{"formula": "gadolinium-doped Hf0.75Zr0.25O2 in the polar Pca2_1 phase, Gd on 12.5% of cation sites with compensating V_O on 3.12% of O sites", "case": "0 GPa, Hf21Zr7Gd4O62 quasirandom supercell, single configuration", "xc": "r2SCAN+rVV10", "mean Born charge of gadolinium [e]": 4.01, "mean Born charge of hafnium [e]": 5.15, "mean Born charge of zirconium [e]": 5.28, "mean Born charge of oxygen [e]": -2.60}